DFT results

## BaIrGa6 (P4/mmm)
vdW-DF2 results
D(E) averaged from about 0.4 eV below to about 0.4 eV above E_F: 0.401 states/eV per atom